Task: estimate the r²SCAN+rVV10 result for the etch step (*N)3Si(NH2) + HCl(g) → (*N)2SiCl(NH2) + *NH (HCl breaking the Si-N back bond) on amorphous Si3N4 with 4.3 NH2 and 4.3 NH per nm² (initial d(Si–N) = 1.73, 1.73, 1.79, 1.79 Å at one Si site, 1.16 nm² supercell) (remark: a proton is already shared or passed in the adsorbed state; one patch of a glass that a learned potential made; one site of one small amorphous model; the surface is metastable, as it has a lower form).
Answer: change in zero-point energy on adsorption, before reaction 0.15 eV

Q: What does rev-vdW-DF2 on r²SCAN+rVV10 geometries give for the reaction Si-O + H2S → Si-SH + H-O of one molecule with one Si-O bond in organosilicate glass (SiCOH) with CH2 as a quarter of its bridges (modelled as Si32C16O48H32) (lowest found in a search over such bonds) (remark: the same calculation in r2SCAN+rVV10 missed its lab check on reaction energies; the glass is a bond-switching model)?
A: The energy of reaction from the separated gas molecule and glass, negative when energetically favored is 0.28 eV.